Calculated properties

## stannite Cu2HgSnSe4 (I-42m)
DFT-HSE06 results
computed minimum direct energy gap: 0.32 eV
computed band-gap energy (incl. SOC): 0.24 eV
measured: band gap 0.17 eV (tetragonal)

## CaCuBi (P6_3/mmc)
DFT-r2SCAN results
G: 32 GPa
E: 80 GPa

## Hf2AlN MAX phase, neutral point defect V_Al, Al-rich growth conditions
DFT-r2SCAN results
E_f: 3.41 eV

## HfZr26P27 (Fm-3m)
DFT-r2SCAN results
K_0: 142 GPa